1. Mo3Se4 (space group R-3m): PBE+D3(BJ) D(E) averaged from about 0.2 eV below to about 0.2 eV above EF 0.588 states/eV per atom